Computed values

Task: estimate the r²SCAN+rVV10 result for a neutral vacancy on the indium sublattice (site 2 of 2) in YScInN3 in P3m1, trigonal (36-atom cell, from the pure elements).
Answer: defect formation energy 5.96 eV

Q: What does DFT (r2SCAN) give for neutral molybdenum on the sulfur site (next to 2 Mo and 1 W) in a sheet of W2MoS6 (27-atom cell, from the pure elements)?
A: The defect formation energy is 5.43 eV.